Computed values

According to r2SCAN+rVV10, the reaction N-AlMe(OiPr)* + N2H4 → N-Al(OiPr)(NHNH2)* + CH4 (co-reactant's ligand exchange; following N-H* + AlMe2(OiPr) → N-AlMe(OiPr)* + CH4; the grafted Al is bonded to one N and two NH2 of the surface) on β-Si3N4(0001) (NH2: 6.0/nm², NH: 6.0/nm²) (A_cell = 1.50 nm²) has a final length of the Al-N bond formed in the reaction of 1.87 angstrom and a final length of the H-N bond formed in the reaction of 1.02 angstrom.
According to r2SCAN+rVV10//rev-vdW-DF2, the reaction Al(CH3)2Cl* → Al(CH3)Cl* + CH3* on Al/Sc-terminated Al3Sc(111) precovered with 3.0 (Cp) per nm² (slab cell with a surface area of 2.03 nm²) (remark: the same calculation in rev-vdW-DF2 missed its lab check on clean surfaces' barriers; the surface itself rearranges; may include a further rebuilding of the surface; any barrier to entering the layer is left out) has a transition-state energy relative to the gas-phase reactant of -0.09 eV.
At the DLPNO-CCSD(T)/CBS//B3LYP-D4 plus ωB97M-V/SMD solvation level, the aqueous oxidation of the Si-Si bond of SiH3-SiH3 (a cluster model of silicon) by H2O2 with HCl (3 further explicit waters, etchant at 1 mol/L, its parts already together, multistep oxidation) (remark: this method missed its lab check) shows a G(reactant complex) − G(separated reactants) at 25 °C of 35.0 kJ mol⁻¹, a free energy of the adduct intermediate relative to the isolated reactants at 25 °C of 141.8 kJ mol⁻¹ and a relative Gibbs energy of the post-reaction complex (25 °C, separated reactants as zero) of -486.5 kJ mol⁻¹.
According to r2SCAN+rVV10//rev-vdW-DF2, the reaction H2* → 2 H* on Rh(211) precovered with 2.2 hfac per nm² (1.78 nm² cell, hfac: hexafluoroacetylacetonate) (remark: the same calculation in rev-vdW-DF2 missed its lab check on clean surfaces' barriers; the search may have missed a lower arrangement of the layer; any barrier to entering the layer is left out; the slab's lower magnetic state isn't used) has a transition-state energy relative to the gas-phase reactant of -0.49 eV.
According to HSE06-D3(BJ)//r2SCAN+rVV10, the reaction Si2Cl6(g) → Si2Cl5* + Cl* (dissociative adsorption) at the two atoms of one dimer (bare Si and bare Si) on (2×1)-reconstructed Si(001) slab with the remaining surface sites capped by Cl atoms (A_cell = 2.36 nm²) (remark: r2SCAN+rVV10 missed its lab check on barriers) has an energy barrier relative to the adsorbed reactants of 0.49 eV, an E(TS) − E(separated reactants) of -0.34 eV, an activation barrier for the reverse reaction of 2.11 eV and a maximum cumulative rise in energy from any state to a later one on the reaction profile, net of any dips of 0.49 eV.
According to HSE06, a hafnium substitutional on aluminum next to a nitrogen substitutional on oxygen in θ-aluminum(III) oxide (charge-state-specific ground-state geometry) (remark: not checked against measurements) has a lowest eigenvalue of the elastic dipole tensor in charge state -2, with the Fermi level at the VBM (positive for lattice expansion) of 17.1 eV, an elastic dipole tensor, middle principal component, q = -2, EF at VBM, positive if the defect expands the lattice of 20.9 eV and a P_max(q = -2, EF = E_VBM), largest eigenvalue of the elastic dipole tensor (positive = expansion) of 23.3 eV.
According to spin-polarized r2SCAN+rVV10 on geometries relaxed without spin, a shorted capacitor of polar (Pca21) Hf0.5Zr0.5O2 (001) between RuAl(110) electrodes (8 cation planes thick, ordered alloy, CsCl-type RuAl strained to fit the film, abrupt single-domain model, polarization counted from cubic fluorite, with 1/2 O added and 1/2 H added for each outermost cation at its top interface, polarized away from the top interface) (remark: not checked against measurements; includes any change in the interface's reconstruction) has an interface hydroxylation energy vs. O2 and H2 at 0 K, without corrections of -4.23 eV per OH added.
According to HSE06 on r2SCAN geometries, a Zn atom (bonded to 4 O at 1.86 to 2.04 Å) in a-Ga-Zn-O (cation ratio Ga:Zn = 1:2) (melt-quench model no. 6, without defects) (remark: such values missed their lab check; a learned potential made the glass) has a ⁶⁷Zn quadrupole coupling C_Q (eQV_zz/h) of -24.8 MHz.
According to rev-vdW-DF2//r2SCAN+rVV10, HCOOH adsorbed on hydroxylated monoclinic HfO2(001), with 7.6 bridging OH per nm² (coverage 0.95 per nm², intact) (remark: not checked against measurements; at best metastable, as a reacted form is lower in r2SCAN+rVV10) has an adsorption energy (negative if bound) of -1.10 eV.
At the r²SCAN level, Cu on Ti's site in anatase TiO2 (I41/amd) (net spin 2 μB at charge -1 and 1 μB at charge -2) (remark: the carrier changes its orbital on the way; the host also self-traps holes; such barriers missed their lab check, and real ones can be far lower) shows a Marcus barrier for hole capture in charge state -2 of 0.10 eV.
At the transition-state theory with Eckart tunneling on ωB97M-V//ωB97X-D3(BJ) level, the gas-phase protolysis MnCp2 + CH3CH2OH → Mn(CH3CH2O)Cp + CpH (remark: this method missed its lab check on rates; a ground state's spin is unsure) shows a log10 of the ratio of reaction rate to collision rate at 100 °C in the high-pressure limit of -9.7, a log10 of the ratio of reaction rate to collision rate at 200 °C in the high-pressure limit of -8.8, a log10 of the ratio of reaction rate to collision rate at 300 °C in the high-pressure limit of -8.2 and a log10 of the ratio of reaction rate to collision rate at 400 °C in the high-pressure limit of -7.8.
At the HSE06//r2SCAN+rVV10 level, the removal of one surface atom as CF4(g) on initially bare 4H-SiC(11-20), after adsorbing 29.8 F per nm² (1.07 nm² cell) (remark: not checked against measurements; a rebuilt layer, which a real surface needn't reach; an upper bound; not fully relaxed) shows an E_rem, lowest value among the sites found, any ligands sourced from the surface of 7.82 eV.
According to r²SCAN, an O atom (bonded to 1 In and 3 Zn at 1.93 to 2.15 Å) in amorphous multicomponent oxide with In, Ga and Zn cations in a mole ratio of 3:1:1 (melt-quench model no. 6, without defects) (remark: such values missed their lab check; a learned potential made the glass) has a C_Q(¹⁷O) of -1.52 MHz and an asymmetry parameter η of the electric field gradient tensor of 0.47.
According to r²SCAN, interstitial H at the threading mixed (a+c) dislocation in AlN (P63mc) (Burgers vector 1/3⟨11-23⟩, line along [0001], glide plane (1-100), lowest core structure found, one defect per 10.0 Å of line) has a dNN(H), bulk, q = +1 of 1.01 angstrom and a Lowdin charge of H, bulk defect in charge state +1 of 0.25 e.
At the HSE06 on r2SCAN geometries level, an O atom (bonded to 3 Ga; 2.78 Å from the defect) at an O vacancy holding one H (charge +1; as H on metal; the missing O was bonded to 2 Ga and 1 Zn; nearest metals Ga at 2.0 Å, Ga at 2.0 Å, Zn at 2.6 Å, Ga at 3.1 Å and Ga at 3.3 Å) in a-Ga-Zn-O (cation ratio Ga:Zn = 5:1) (remark: such values missed their lab check; a learned potential made the glass) shows a C_Q(¹⁷O) of 5.22 MHz.
At the r2SCAN+rVV10 level, a surface O atom (bonded to 2 Zr, and to C of the adsorbate; 0.1 Å above the adsorbate-free surface's top heavy atom) beside intact adsorbed CO2 on clean (-111)-oriented monoclinic ZrO2 surface (surface coverage 0.75 nm⁻²) shows a shortest O–Zr bond length of 2.16 angstrom, a maximum O–Zr bond length of 2.32 angstrom and a r(O_surf–C_ads) of 1.33 angstrom.